Computed values

Co(Me-amd)2 adsorbed on Co/Si-terminated CoSi(100) precovered with 20.5 Co per nm², 1.56 nm² cell, Me-amd: N,N'-dimethylacetamidinate by RPBE//rev-vdW-DF2 (remark: the same calculation in rev-vdW-DF2 missed its lab check on clean surfaces; may include the slab's own magnetism) => adsorption energy (negative values indicate binding) -2.67 eV, coverage-induced change in adsorption energy from the clean surface (positive if weaker) -0.24 eV
(EtCp)2Ru adsorbed on clean Mo(110), 0.89 intact molecules per nm² by vdW-DF2 (remark: the same calculation in r2SCAN+rVV10 missed its lab check; partly dissociated, with a bond stretched by over 18%) => E<sub>ads</sub> (negative for stable adsorption) -2.11 eV
CH<sub>3</sub> adsorbed on silicon-terminated NbSi<sub>2</sub>(10-12) after deposition of 9.8 at./nm² of silicon, supercell area of 1.53 nm² by optB88-vdW//rev-vdW-DF2 (remark: the same calculation in rev-vdW-DF2 missed its lab check on clean surfaces) => adsorption energy (negative values indicate binding) -2.77 eV, coverage-induced change in adsorption energy from the clean surface (positive if weaker) -0.29 eV
adsorbed CO<sub>2</sub> on fluorinated bixbyite-phase In<sub>2</sub>O<sub>3</sub>(111) with a bridging F density of 3.4 nm⁻², 0.56 intact molecules per nm² by r²SCAN+rVV10 (remark: not checked against measurements; a bond of the surface opens) => E<sub>ads</sub> (negative for stable adsorption) -0.54 eV